Calculated properties

With PET-MAD-S 1.6 (machine-learned potential), we obtain for the (001) surface of Li9BiSb2 (Immm) (6.9 Å film) a surface formation energy of 0.6 J m-2.

With PBEsol, we obtain for a (110) slab of Al1 Ni1 P1 (F$\bar{4}$3m) (7.7 Å film) a surface formation energy of 1.3 J m-2.

With optB88-vdW, we obtain for a (110) slab of Br6 Cs2 Tc1 (Fm$\bar{3}$m) (3.7 Å film) (remark: doubtful: it includes the strain energy of another functional's geometry) a surface formation energy of 0.3 J m-2.

With r2SCAN+SOC, we obtain for a (11$\bar{2}$0) slab of In5 Sr1 (P6/mmm) (10.3 Å film) a surface formation energy of 0.5 J m-2.

With r²SCAN, we obtain for a (001) slab of β-lead dioxide (P4$_{2}$/mnm) (5.1 Å film) a surface formation energy of 1.4 J m-2.

With r²SCAN, we obtain for the (010) surface of BaPt2GeBi (P21/m) (9.3 Å film) a surface formation energy of 0.6 J m-2.

With r2SCAN+SOC, we obtain for a (010) slab of Se5 Y6 Zn1 (C2/m) (18.2 Å film) (remark: doubtful: it includes the strain energy of another functional's geometry) a surface formation energy of 0.9 J m-2.

Calculations on a (101) slab of Hf4 Ni1 Sn1 (P4/mcc) (4.2 Å film) with HSE06 (remark: doubtful: it includes the strain energy of another functional's geometry) yield a surface formation energy of 1.7 J m-2.

With HSE06, we obtain for a (11$\bar{2}$0) slab of Al3 Cu3 Ir2 (P3m1) (8.3 Å film) (remark: doubtful: it includes the strain energy of another functional's geometry) a surface formation energy of 1.6 J m-2.

Calculations on the (110) surface of Y3Ru2Zn (P4/mmm) (9.6 Å film) with PET-OMat-S (machine-learned potential) yield a surface formation energy of 1.2 J m-2.

With PET-OMat-S (machine-learned potential), we obtain for a (110) slab of Fe2 Mg1 Sc3 (P4/mmm) (4.4 Å film) a surface formation energy of 1.1 J m-2.

With HSEsol, we obtain for a (110) slab of Ge4 Mo1 W1 (P4/mmm) (9.3 Å film) (remark: doubtful: it includes the strain energy of another functional's geometry) a surface formation energy of 2.2 J m-2.

With PBEsol, we obtain for a (100) slab of As2 O2 Sr2 Zn3 (I4/mmm) (8.1 Å film) a surface formation energy of 0.9 J m-2.

Calculations on the (110) surface of Mg3MoN4 (C2/m) (11.2 Å film) with HISS (remark: doubtful: it includes the strain energy of another functional's geometry) yield a surface formation energy of 1.9 J m-2.

Calculations on a (10$\bar{1}$0) slab of Au1 Zn5 (P$\bar{6}$2m) (8.2 Å film) with PET-OMat-S (machine-learned potential) yield a surface formation energy of 0.7 J m-2.

Calculations on a (110) slab of Au1 Cu1 Ga2 La1 (P4/nmm) (4.3 Å film) with SevenNet-l3i5 (machine-learned potential) yield a surface formation energy of 0.8 J m-2.

Experimentally, Ni (Fm-3m) has a mean surface energy of 2.385 J/m² (high temperature, printed temperature unit doubtful). Calculations on a (111) slab of gamma-nickel (18.0 Å film) with MEAM (force field) yield a surface formation energy of 1.6 J m-2.

Calculations on the (10-10) surface of Hf2Pd3In (P-3m1) (8.0 Å film) with SevenNet-0 (machine-learned potential) yield a surface formation energy of 1.2 J m-2.

Calculations on a (100) slab of C1 N2 Nb1 Ti2 (I4mm) (4.6 Å film) with PET-OMat-S (machine-learned potential) yield a surface formation energy of 2.8 J m-2.

With HSE06, we obtain for a (11$\bar{2}$0) slab of strontium zinc oxide (SrZnO$_{2}$) (R$\bar{3}$m) (5.7 Å film) a surface formation energy of 0.6 J m-2.

Calculations on a (110) slab of Ir2 V1 Zn1 (P4/mmm) (9.9 Å film) with r2SCAN+SOC yield a surface formation energy of 2.6 J m-2.

Calculations on the (11-20) surface of TiWN2 (P3m1) (7.6 Å film) with optB88-vdW (remark: doubtful: it includes the strain energy of another functional's geometry) yield a surface formation energy of 1.4 J m-2.

Calculations on a (100) slab of Ag1 F1 Ra1 S1 (P4/nmm) (6.4 Å film) with PBEsol yield a surface formation energy of 0.6 J m-2.

With r²SCAN, we obtain for a (10$\bar{1}$0) slab of Al3 Cr1 La2 (P6$_{3}$/mmc) (9.9 Å film) a surface formation energy of 1.0 J m-2.

With r²SCAN, we obtain for a (11$\bar{2}$0) slab of Hf1 In2 Pd4 Zr1 (P$\bar{6}$m2) (8.9 Å film) a surface formation energy of 1.5 J m-2.

Calculations on the (0001) surface of Pd3NiSb8 (R-3) (11.1 Å film) with r²SCAN yield a surface formation energy of 0.9 J m-2.

Calculations on a (100) slab of O4 Sb1 Tl1 (Cmmm) (13.7 Å film) with PET-MAD-S 1.6 (machine-learned potential) yield a surface formation energy of 1.8 J m-2.

With MS-B86bl, we obtain for a (100) slab of F3 Li2 Rb1 (I4/mmm) (7.7 Å film) (remark: doubtful: it includes the strain energy of another functional's geometry) a surface formation energy of 0.3 J m-2.

Calculations on a (100) slab of Cd5 S1 Te4 (I$\bar{4}$m2) (9.0 Å film) with r2SCAN+SOC (remark: doubtful: it includes the strain energy of another functional's geometry) yield a surface formation energy of 0.3 J m-2.

With MS0, we obtain for a (010) slab of Ga5 Rh6 Sc1 (Cmmm) (6.4 Å film) (remark: doubtful: it includes the strain energy of another functional's geometry) a surface formation energy of 1.7 J m-2.

With r²SCAN, we obtain for a (100) slab of Pd1 Y3 (Pnma) (10.4 Å film) (remark: doubtful: it includes the strain energy of another functional's geometry) a surface formation energy of 1.2 J m-2.

With PET-OMat-S (machine-learned potential), we obtain for a (110) slab of Ga1 Mn1 Ni3 (C2/c) (7.8 Å film) a surface formation energy of 1.9 J m-2.